Calculated properties

| Formula | Space group | Theory | Remark | Result |
|---|---|---|---|---|
| Cu1 Fr1 S1 | Cmcm | DFT (r2SCAN) | doubtful | hole effective mass (harmonic mean over directions) 0.592 m_e |
| Mg2 S4 Te1 Zn3 | R3m | DFT (r2SCAN) | - | hole effective mass (harmonic mean over directions) 0.425 m_e |
| As1 Br1 Cd2 | I-42d | r2SCAN-L | - | hole effective mass (harmonic mean over directions) 0.922 m_e |
| Ge1 H6 Na2 O6 | R-3 | DFT-PBEsol | - | hole effective mass (harmonic mean over directions) 2.342 m_e; elastic stiffness constant C11 67.80 GPa; elastic stiffness constant C12 23.14 GPa; elastic stiffness constant C13 48.68 GPa; elastic stiffness constant C33 63.55 GPa |
| Cd1 Ge1 O6 Te1 | P312 | DFT-PBEsol | doubtful | hole effective mass (harmonic mean over directions) 1.205 m_e |
| F2 H1 Na3 | Immm | r2SCAN+D3(BJ) | doubtful | hole effective mass (harmonic mean over directions) 3.466 m_e |
| S5 Se1 Sr2 | P1 | mTASK | - | hole effective mass (harmonic mean over directions) 0.851 m_e |
| Cd5 S1 Se4 | I-4 | HISS | - | hole effective mass (harmonic mean over directions) 0.307 m_e; ω_max(Γ) of the simulation cell 270.6 cm⁻¹ |
| Cs1 S1 Sn1 Te2 | P1 | DFT (r2SCAN) | doubtful | hole effective mass (harmonic mean over directions) 1.032 m_e |
| Hf1 S4 Se2 Zr2 | P-3m1 | r2SCAN+D3(BJ) | - | hole effective mass (harmonic mean over directions) 0.345 m_e |
| Ga1 Gd3 O6 | R3 | DFT-PBEsol | doubtful | hole effective mass (harmonic mean over directions) 3.942 m_e |
| Ag1 As1 Sr2 | R-3m | rMS-RPBEl | doubtful | hole effective mass (harmonic mean over directions) 0.685 m_e |
| Ca1 K1 O4 Pb1 Rb1 | P2/m | DFT-PBEsol | - | hole effective mass (harmonic mean over directions) 1.302 m_e; shear modulus (VRH average) 40.10 GPa; VRH Young's modulus 101.8 GPa; ω_max(Γ) of the simulation cell 446.5 cm⁻¹; mixing enthalpy with respect to P2/m K2CaPbO4 and P2/m Rb2CaPbO4 16.17 meV atom⁻¹; Voigt-Reuss-Hill Poisson ratio ν_VRH 0.269 |
| Pt1 S3 Se3 Sn2 | P3m1 | SCAN+rVV10 | - | hole effective mass (harmonic mean over directions) 1.222 m_e |
| Ba4 O1 Te3 | Pm-3m | TPSS | - | hole effective mass (harmonic mean over directions) 1.279 m_e |
| K2PtF6 | Fm-3m | DFT-PBEsol | doubtful | hole effective mass (harmonic mean over directions) 4.734 m_e |
| Cd1 S4 Se1 Zn4 | I-4m2 | SCAN+rVV10 | - | hole effective mass (harmonic mean over directions) 0.377 m_e |
| BeCdZn2Te4 | Cm | GLLB-SC | - | hole effective mass (harmonic mean over directions) 0.268 m_e |
| Cd1 Pb1 S2 Sn4 Te4 | Cm | DFT (r2SCAN) | - | hole effective mass (harmonic mean over directions) 0.434 m_e; shear modulus (VRH average) 11.71 GPa; VRH Young's modulus 28.57 GPa; Voigt-Reuss-Hill Poisson ratio ν_VRH 0.220; polycrystalline longitudinal elastic wave velocity vl 2.327 km/s |
| H2 Se1 Te3 Y2 | Pm | GLLB-SC | - | hole effective mass (harmonic mean over directions) 0.415 m_e |
| ZnAlBO4 | I-4 | LDA+U | - | hole effective mass (harmonic mean over directions) 2.676 m_e |
| As4 Se3 Te3 | Cm | PBEsol+D3(BJ) | doubtful: the gap is so narrow that the bands may be inverted | hole effective mass (harmonic mean over directions) 0.296 m_e |
| Ca2 Hg1 Te4 Zn1 | R3m | DFT (LDA) | - | hole effective mass (harmonic mean over directions) 0.174 m_e |
| Bi2 Na2 O2 S1 Se1 | P4mm | DFT-PBEsol | - | hole effective mass (harmonic mean over directions) 0.682 m_e |
| Ge4 O9 Sn1 | C2 | DFT (r2SCAN) | doubtful | hole effective mass (harmonic mean over directions) 3.088 m_e |
| As1 Br2 Cd3 Cl1 | Pm | DFT (r2SCAN) | - | hole effective mass (harmonic mean over directions) 0.291 m_e; shear modulus (VRH average) 5.69 GPa; VRH Young's modulus 15.24 GPa; Voigt-Reuss-Hill Poisson ratio ν_VRH 0.339; polycrystalline longitudinal elastic wave velocity vl 2.361 km/s |
| Ga1 In2 Se3 | C2/m | vdW-DF2 | doubtful: the gap is so narrow that the bands may be inverted | hole effective mass (harmonic mean over directions) 0.167 m_e |
| Li6 Po2 Te1 | Immm | TASK | - | hole effective mass (harmonic mean over directions) 0.523 m_e |
| Hf2ZrS4Se2 | Cm | r2SCAN+D3(BJ) | - | hole effective mass (harmonic mean over directions) 0.732 m_e; ω_max(Γ) of the simulation cell 315.4 cm⁻¹; mixing enthalpy with respect to P31m Hf3S4Se2 and P31m Zr3S4Se2 0.366 meV atom⁻¹ |
| Sr3La2O6 | I4/mmm | DFT-PBEsol | doubtful | hole effective mass (harmonic mean over directions) 1.570 m_e |
| As1 Au1 Ba2 | R-3m | DFT-PBEsol | doubtful | hole effective mass (harmonic mean over directions) 0.905 m_e |
| Lu2 Mg1 O6 Sn1 | R-3 | DFT (LDA) | doubtful | hole effective mass (harmonic mean over directions) 1.849 m_e |